First-principles data

Calculations on electron-impact cracking of ZrOBr gas to ZrBr⁺ + O + 2e⁻ with B2GP-PLYP-D3(BJ)//ωB97X-D3(BJ) (remark: not checked against measurements) yield a thermodynamic threshold (T = 0 K) of 14.47 eV.